Simulation summary

DFT-r2SCAN gives an additional Br atom in a-TaN (averaged over supercells, no ZPE correction) (remark: not checked against measurements; a saddle's energy may be too low, if the glass itself settled; a site's energy may be too low, if the glass itself settled; a most stable site has a host atom moved to another place, and a lower one may have been missed; a cell of the glass isn't fully settled; the settled glass's own saddles weren't calculated, which makes the barrier unsure; for H in metallic glasses such barriers are mostly above the measured ones; a learned potential made the glass) an Ea,diff of 5.26 eV.
DFT-r2SCAN predicts that an additional O atom in a-Ti₄₇N₃₃O₂₀ (averaged over supercells, no ZPE correction) (remark: not checked against measurements; the glass itself settled at a site, which makes this unsure; a cell of the glass isn't fully settled; the settled glass's own saddles weren't calculated, which makes the barrier unsure; a most stable site has a host atom moved to another place, and a lower one may have been missed; one hop may have a higher saddle; an unconverged hop may be higher; exchange with the host's own atoms wasn't searched, and may be easier; for H in metallic glasses such barriers are mostly above the measured ones; a learned potential made the glass) has an Ea,diff of 2.77 eV.
DFT-r2SCAN predicts that an extra F atom in amorphous W2C (mean over cells, without zero-point energy) (remark: not checked against measurements; the glass itself settled at a site, which makes this unsure; a most stable site has a host atom moved to another place, and a lower one may have been missed; the search's rougher settings may have chosen the wrong site or path; the chain of hops may not join up in DFT; an unconverged hop may be higher; for H in metallic glasses such barriers are mostly above the measured ones; a learned potential made the glass) has an Ea,diff of 2.81 eV.
PBEsol on rescaled r2SCAN geometries gives an additional Ar atom in a-WN (averaged over supercells, no ZPE correction) (remark: not checked against measurements; a most stable site has a host atom moved to another place, and a lower one may have been missed; leaves out a cell with no converged saddle; for H in metallic glasses such barriers are mostly above the measured ones; a learned potential made the glass) an Ea,diff of 4.68 eV.
DFT-r2SCAN predicts that an additional Cl atom in a-Al₆₀Ti₄₀ (averaged over supercells, no ZPE correction) (remark: not checked against measurements; a site's energy may be too low, if the glass itself settled; a most stable site has a host atom moved to another place, and a lower one may have been missed; the glass itself settled at a site, which makes this unsure; the chain of hops may not join up in DFT; for H in metallic glasses such barriers are mostly above the measured ones; a learned potential made the glass) has an Ea,diff of 2.13 eV.
DFT-r2SCAN gives an extra O atom in amorphous Ta50Si20N30 (in one cell, at the highest saddle of the easiest endless path, with nearby atoms Ta 2.02, Ta 2.17, Ta 2.27 Å away, without zero-point energy) (remark: not checked against measurements; a site's energy may be too low, if the glass itself settled; a most stable site has a host atom moved to another place, and a lower one may have been missed; for H in metallic glasses such barriers are mostly above the measured ones; a learned potential made the glass) an Ea,diff of 2.10 eV.
RPBE on rescaled r2SCAN geometries predicts that an extra Ar atom in amorphous Ti35Al15N50 (in one cell, at the highest saddle of the easiest endless path, with nearby atoms Ti 2.41, Ti 2.49, Ti 2.60, N 2.64, N 2.66, Ti 2.66, N 2.72, N 2.76, Ti 2.84 Å away, without zero-point energy) (remark: not checked against measurements; the glass itself settled at a site, which makes this unsure; a most stable site has a host atom moved to another place, and a lower one may have been missed; an unconverged hop may be higher; for H in metallic glasses such barriers are mostly above the measured ones; a learned potential made the glass) has an Ea,diff of 4.55 eV.
DFT-r2SCAN predicts that an additional F atom in a-Ta₅₀Si₂₀N₃₀ (in one cell, at the highest saddle of the easiest endless path, with nearby atoms Ta 2.11, Ta 2.17, N 2.31, N 2.37, Ta 2.40, Ta 2.48, Ta 2.65 Å away, without zero-point energy) (remark: not checked against measurements; the glass itself settled at a site, which makes this unsure; a most stable site has a host atom moved to another place, and a lower one may have been missed; for H in metallic glasses such barriers are mostly above the measured ones; a learned potential made the glass) has an Ea,diff of 2.03 eV.
RPBE on rescaled r2SCAN geometries gives an extra Cl atom in amorphous Ta4N (in one cell, at the highest saddle of the easiest endless path, with nearby atoms Ta 2.30, Ta 2.30, Ta 2.41, Ta 2.51, Ta 2.79, Ta 2.80 Å away, without zero-point energy) (remark: not checked against measurements; a most stable site has a host atom moved to another place, and a lower one may have been missed; for H in metallic glasses such barriers are mostly above the measured ones; a learned potential made the glass) an Ea,diff of 3.42 eV.
DFT-r2SCAN predicts that an additional F atom in a-Ta₃₆Si₁₄N₅₀ (averaged over supercells, no ZPE correction) (remark: not checked against measurements; a cell of the glass isn't fully settled; the settled glass's own saddles weren't calculated, which makes the barrier unsure; a most stable site has a host atom moved to another place, and a lower one may have been missed; for H in metallic glasses such barriers are mostly above the measured ones; a learned potential made the glass) has an Ea,diff of 2.76 eV.
PBEsol on rescaled r2SCAN geometries gives an additional O atom in a-Ti₃₈B₂₅N₃₇ (one supercell, highest-energy transition state of the easiest percolating path, with Ti atoms at 1.82, 1.85 and 1.91 Å, ZPE not included) (remark: not checked against measurements; a most stable site has a host atom moved to another place, and a lower one may have been missed; for H in metallic glasses such barriers are mostly above the measured ones; a learned potential made the glass) an Ea,diff of 4.01 eV.
RPBE on rescaled r2SCAN geometries predicts that an additional S atom in a-TiSi (single supercell, highest saddle of the minimax percolating path, d(Si) = 2.20 Å, d(Ti) = 2.25, 2.32, 2.33 Å, ZPE-uncorrected) (remark: not checked against measurements; a site's energy may be too low, if the glass itself settled; a most stable site has a host atom moved to another place, and a lower one may have been missed; one hop may have a higher saddle; an unconverged hop may be higher; for H in metallic glasses such barriers are mostly above the measured ones; a learned potential made the glass) has an Ea,diff of 2.50 eV.
RPBE on rescaled r2SCAN geometries predicts that an extra C atom in amorphous TaC (in one cell, at the highest saddle of the easiest endless path, with nearby atoms C 1.46, Ta 2.01, Ta 2.04, Ta 2.11 Å away, without zero-point energy) (remark: not checked against measurements; the glass itself settled at a site, which makes this unsure; a cell of the glass isn't fully settled; the settled glass's own saddles weren't calculated, which makes the barrier unsure; a most stable site has a host atom moved to another place, and a lower one may have been missed; the chain of hops may not join up in DFT; exchange with the host's own atoms wasn't searched, and may be easier; for H in metallic glasses such barriers are mostly above the measured ones; a learned potential made the glass) has an Ea,diff of 3.49 eV.